DFT results

## CrB2O4 in P21/c
DFT-r2SCAN results
average volume per atom: 9.8 Å^3/atom